Calculated properties

TlPaCl6 (space group #148) by r²SCAN+rVV10 shifted to the HSE06 gap -> n(0) 1.87, clamped-ion dielectric permittivity ε(∞) 3.50, real part of the complex refractive index at 589 nm 1.93, birefringence Δn at long wavelengths 0.005, birefringence (λ = 589 nm) 0.003, Abbe no. 21
AgMnZrS4 (space group #74) by DFT (r2SCAN) -> net magnetization 0.0 μB per atom
Ba3ZnRu2O9 (space group #194) by DFT (r2SCAN) -> atomic volume 14 Å³/atom
TaTe4I (space group #2) by r²SCAN + spin-orbit coupling -> band gap Eg including spin-orbit coupling (r2SCAN) 0.37 eV
Ra2AmF8 (space group #12) by DFT (r2SCAN) -> atomic volume 17 Å³/atom
Ca3Fe2Si4O14 (space group #15) by r²SCAN+U -> hole effective mass along the c axis 1.3 m_0, hole effective mass along the b axis 19 m_0, hole effective mass along a* 22 m_0
NaMn(SO4)2 (space group #12) by r²SCAN+U -> E_form -1.8 eV per atom
Y2Ni3IrP4 (space group #115) by DFT (r2SCAN) -> density of states at the Fermi level 0.41 per eV per atom
SrN2I2 (space group #12) by r²SCAN+rVV10 -> electron effective mass m* parallel to the reciprocal axis a* 0.51 m_0, electron effective mass me* along the b direction 0.75 m_0, electron effective mass me* along the c direction 4.2 m_0
CaMnInBr5 (space group #15) by r²SCAN+U+rVV10 shifted to the HSE06 gap -> refractive index (589 nm, 15° from c) 1.92, refractive index for 589 nm light polarised at an angle of 37° to the a-axis 1.97, real part of the refractive index for E ∥ b at 589 nm 1.97
LiAlSnO4 (space group #74) by DFT (r2SCAN) -> density-of-states mass of conduction electrons 0.38 m_0, electron effective density of states (Nc) at 300 K 5.8e+18 cm^-3, energy distance from the lowest conduction band to the next 2.46 eV, effective hole mass 2.4 m_0, mh* (DOS) 2.7 m_0, effective density of states in the valence band at 300 K 1.1e+20 cm^-3
Cu4AgZn2 (space group #71) by DFT (r2SCAN) -> silver electric field gradient (Vzz) 5.57 ×10²¹ V/m², Ag-site field-gradient asymmetry parameter 0.70, zinc electric field gradient (Vzz) 3.63 ×10²¹ V/m², Zn-site field-gradient asymmetry parameter 0.39, Zn NQCC (absolute value) 10.7 MHz, position of the highest-frequency peak in the zinc NQR spectrum 3.12 MHz
CrRuF6 (space group #148), Mössbauer signal from 99Ru nuclei by DFT (r2SCAN) -> isomeric shift of ruthenium referred to Ru metal -0.78 mm/s, electric quadrupole interaction parameter eQV_zz for ruthenium 1.51 mm/s, ruthenium electric field gradient (Vzz) 19.5 ×10²¹ V/m², Ru-site field-gradient asymmetry parameter 0.00
Y2AgAu4Ga3 (space group #115) by DFT (r2SCAN) -> Au–Ga nearest-neighbor distance 2.46 Å, Ag–Au nearest-neighbor distance 2.71 Å, Y–Au nearest-neighbor distance 3.21 Å
CaYRh4Ge4 (space group #123) by DFT (r2SCAN) -> density of states at the Fermi level 0.40 per eV per atom
Ba2Mg3In5 (space group #115) by DFT (r2SCAN) -> bulk modulus 38 GPa
Ba2Pd6Bi (space group #12) by DFT (r2SCAN) -> CIELAB lightness L* 73, a* coordinate in CIELAB color space 5, color parameter b* 4, metric chroma C*ab 7
LiScAgIn (space group #216) by DFT (r2SCAN) -> mean Bader atomic volume of lithium 3.6 Å3, mean Bader atomic volume of scandium 13.2 Å3, mean Bader atomic volume of silver 27.2 Å3, mean Bader atomic volume of indium 29.2 Å3
SrCa4InAl5 (space group #187) by DFT (r2SCAN) -> elastic stiffness constant C11 80.4 GPa, elastic stiffness constant C12 25.1 GPa, elastic stiffness constant C13 19.9 GPa, elastic stiffness constant C33 84.6 GPa, elastic stiffness constant C44 18.5 GPa
TiTa2Si (space group Cmcm) by DFT (r2SCAN) -> CIELAB lightness L* 79, a* coordinate in CIELAB color space -1, color parameter b* 3, metric chroma C*ab 3
Mn3O2(BO3) (space group #55) by r²SCAN+U -> electron band mass 1.80 m_0
alpha-neodymium by DFT (r2SCAN) -> mean Bader atomic volume of neodymium 35.6 Å3
Ba8SrCa2 (space group #12) by DFT (r2SCAN) -> strontium electric field gradient (Vzz) 0.87 ×10²¹ V/m², Sr-site field-gradient asymmetry parameter 0.31, Sr NQCC (absolute value) 6.42 MHz, position of the highest-frequency peak in the strontium NQR spectrum 1.06 MHz, calcium electric field gradient (Vzz) 0.52 ×10²¹ V/m², Ca-site field-gradient asymmetry parameter 0.00
Ca2PdRuO6 (space group #12) by DFT (r2SCAN) -> calcium electric field gradient (Vzz) -3.18 ×10²¹ V/m², Ca-site field-gradient asymmetry parameter 0.51, Ca NQCC (absolute value) 3.14 MHz, position of the highest-frequency peak in the calcium NQR spectrum 0.655 MHz, ruthenium electric field gradient (Vzz) -2.67 ×10²¹ V/m², Ru-site field-gradient asymmetry parameter 0.94